First-principles data

| compound | method | remark | result | observed |
|---|---|---|---|---|
| P63/mmc Co(10-10) on Pnma MoO3(100) | r2SCAN+rVV10 with HSE06 band edges | this method failed a lab check: a barrier's change between two metals on one substrate | barrier height ΦBn 0.245 eV; barrier height ΦBp 2.96 eV | - |
| Fm-3m ZrN(100) on Fm-3m CaO(100), fit 2 | r2SCAN+rVV10 with HSE06 band edges | this method failed a lab check: a barrier's change between two metals on one substrate | barrier height ΦBn 1.20 eV; barrier height ΦBp 4.11 eV | - |
| Al(110) (Fm-3m) on CdF2(110) (Fm-3m), coincidence cell 3 | r2SCAN+rVV10 with HSE06 band edges | this method failed a lab check: a barrier's change between two metals on one substrate | barrier height ΦBn -0.0848 eV; barrier height ΦBp 5.31 eV | - |
| AuZn(100) (Pm-3m) on ZnO(10-10) (P6_3mc) | r2SCAN+rVV10 with HSE06 band edges | this method failed a lab check: a barrier's change between two metals on one substrate | barrier height ΦBn 0.107 eV; barrier height ΦBp 2.41 eV | - |
| Os(0001) (P6_3/mmc) on BAs(110) (F-43m) | r2SCAN+rVV10 with HSE06 band edges | this method failed a lab check: a barrier's change between two metals on one substrate | barrier height ΦBn 1.33 eV; barrier height ΦBp 0.421 eV | - |
| Y(0001) on CaF2(111) (fluorite structure) | r2SCAN+rVV10 with HSE06 band edges | - | barrier height ΦBn 1.83 eV | - |
| MgO(001)/Pt(111) interface | r2SCAN+rVV10 with HSE06 band edges | - | barrier height ΦBn 4.34 eV | - |
| LaS(100) (Fm-3m) on CaSe(100) (Fm-3m) | r2SCAN+rVV10 with HSE06 band edges | this method failed a lab check: a barrier's change between two metals on one substrate | barrier height ΦBn 0.451 eV; barrier height ΦBp 2.40 eV | - |
| monolayer MoSe2 on Mg(0001) | r2SCAN+rVV10 with HSE06 band edges | this method failed a lab check: a barrier's change between two contacts, against spectra | barrier height ΦBn 0.584 eV; barrier height ΦBp 1.22 eV | - |
| C2/m NbAs2(001) on Pmc21 AlGaN2(110) [wurtzite (10-10)], fit 3 | r2SCAN+rVV10 with HSE06 band edges | this method failed a lab check: a barrier's change between two metals on one substrate | barrier height ΦBn 1.76 eV; barrier height ΦBp 2.63 eV | - |
| TiAl3(112) (I4/mmm) on BN(110) (F-43m) | r2SCAN+rVV10 with HSE06 band edges | this method failed a lab check: a barrier's change between two metals on one substrate | barrier height ΦBn 2.82 eV; barrier height ΦBp 2.98 eV | - |
| WN(0001) (P-6m2) on CdF2(111) (Fm-3m) | r2SCAN+rVV10 with HSE06 band edges | this method failed a lab check: a barrier's change between two metals on one substrate | barrier height ΦBn 0.516 eV; barrier height ΦBp 4.71 eV | - |
| MgCu2(110) (Fd-3m) on SrGd2O4(001) (Pnma) | r2SCAN+rVV10 with HSE06 band edges | this method failed a lab check: a barrier's change between two metals on one substrate; 4f levels left out | barrier height ΦBn 1.84 eV; barrier height ΦBp 3.25 eV | - |
| YTaO4(010)/Ir(001) interface | r2SCAN+rVV10 with HSE06 band edges | - | barrier height ΦBn 1.57 eV | - |
| Os(0001) (P6_3/mmc) on Ge(111) (Fd-3m), coincidence cell 2 | r2SCAN+rVV10 with HSE06 band edges | this method failed a lab check: a barrier's change between two metals on one substrate | barrier height ΦBn 0.769 eV; barrier height ΦBp -0.0981 eV | Os on Ge: Schottky barrier for electrons 0.4 eV (300 K, n-type, highest reported value) |
| W(110) on HfO2(−111) (baddeleyite structure) | r2SCAN+rVV10 with HSE06 band edges | - | barrier height ΦBn 1.85 eV | - |